Calculated properties

Within HSE06-D3(BJ)//r²SCAN+rVV10, the ligand transfer F* + GeCl4 → Cl* + GeFCl3, which hands Cl to a top Al atom (originally bonded to 5 F) on 5-fold site of α-AlF₃(01-12) (1.92 nm² supercell) (remark: not checked against measurements; the ligand ends on another atom) is found to have a ΔE_rxn from the most strongly bound state found to the separated products of 1.38 eV.
An ordered monolayer of the carboxylic acid C9H18O2 (R-COOH → RCOO* + ½ H2, R = octyl) on bare Ir(111) was studied in r²SCAN+rVV10 on rev-vdW-DF2 geometries (remark: this kind of calculation missed its lab check), where its surface coverage that minimizes the energy per molecule (out of 3.93, 4.49 and 5.24) equals 3.93 molecules/nm².
perovskite CaTiO3 with 1 Cd for Ca in 8 formula units (stress-free, space group Pm, pseudocubic axes a ≤ b ≤ c) was studied in r²SCAN+rVV10 (remark: this method missed its lab check; the perovskite cell's tilts and polarity may come from its cation order; the cell is polar, so this may be a frozen ferroelectric's response), where its soft-mode frequency along the a axis equals 80 cm^-1, its soft phonon frequency for polarization along b equals 95 cm^-1, its soft-mode frequency along the c axis equals 74 cm^-1, its soft-mode fraction of the ionic dielectric tensor component ε_ion,aa equals 0.11, its Δε_soft/ε_ion along b equals 0.57 and its soft-mode fraction of the ionic dielectric tensor component ε_ion,cc equals 0.11.
Within rev-vdW-DF2, gaseous OsC10H17 in the saturated vapor over solid Os2(C5Me5)2H4 (molecular solid crystallizing in P2/c, primitive cell containing 2 formula units) (remark: this method missed its lab check on differences between like compounds; melting and decomposition are ignored; this method overstates metal-organics' vapor pressures, on average over tenfold; a very soft mode may overstate the entropy and pressure; this functional's sublimation energies depend on the pseudopotentials) is found to have a mole fraction at T(P_vap = 1 Torr) of 7.7e-23.